DFT results

Formula	Space group	Theory	Real permittivity ε′ at 633 nm	Imaginary part of the dielectric function at 633 nm
BaPdAl	P213	r²SCAN	-1.3	20
ZrRhGa	P-62m, hexagonal	r²SCAN	16	21
V2Co3Ni3	Pmmm, orthorhombic	r²SCAN	-6.6	49
Co2Ni3Cu	P4/mmm, tetragonal	r²SCAN	-14	23
TiMnB4	P6/mmm, hexagonal	r²SCAN	0.75	22
La6N2Se3S	C2/m, monoclinic	r²SCAN	0.46	1.8
Sr2Ir3PdGe4	P-4m2, tetragonal	r²SCAN	-8.7	11
Ca3Pd3Tl2Pb	Amm2, orthorhombic	r²SCAN	-9.5	16
V4Ge2CN	P-3m1, trigonal	r²SCAN	-2.7	19
NbCoB4	P6/mmm, hexagonal	r²SCAN	1.5	23
Ca6AuBi5	Cmmm, orthorhombic	r2SCAN+rVV10	-5.4	10
SrTi2Ir2	I4/mmm, tetragonal	r²SCAN	5.9	16
Sc5ZrPd6	Immm, orthorhombic	r²SCAN	-5.2	6.2
LaMgIn2	P4/mmm, tetragonal	r²SCAN	-15	22
Y2Rh2Zn	Immm, orthorhombic	r²SCAN	1.3	15
TiMoSb4	Cm, monoclinic	r²SCAN	15	23
IrPd3Al4	R3	r²SCAN	0.67	20
HoNiC2	Amm2	r²SCAN	8.3	16
L12 NbRu3	Pm-3m	r²SCAN	-0.57	26
ScMo5	Cmmm, orthorhombic	r²SCAN	-2.9	34
ScNb2Ru5B2	Cmmm	r²SCAN	21	31
AgTa4S8	P6_3/mmc, hexagonal	r²SCAN	7.6	2.0
TiSb2	Pnma, orthorhombic	r²SCAN	15	31
Zr2Rh2Al	Immm	r²SCAN	-0.56	16
Pd6Zn2Bi	C2/m, monoclinic	r²SCAN	-11	20
Zr2Pt3Au3	R32, rhombohedral	r²SCAN	8.6	23
MnCu5Sn2	P4/mmm, tetragonal	r²SCAN	-8.2	17
Ca2MgZnN	P4/mmm	r²SCAN	0.89	2.6
Ba3Cu2Al7	R-3m, rhombohedral	r²SCAN	-6.4	21
ScPd3Cu2	Cmmm, orthorhombic	r²SCAN	-3.5	21
CrRu6Al5	Cmmm, orthorhombic	r²SCAN	-5.2	27
Sr2Zn2Ga3	C2/m, monoclinic	r²SCAN	-2.8	16